Simulation summary

When CuMgF5 (C2/c, #15) is calculated with r2SCAN shifted to the HSE06 gap, the static refractive index n(0) is 1.64, the high-frequency dielectric constant ε∞ is 2.70, the refractive index n (λ = 589 nm) is 1.70, the Δn (long-wavelength limit) is 0.103, the birefringence value (Δn) at λ = 589 nm is 0.134 and the Abbe coefficient is 14.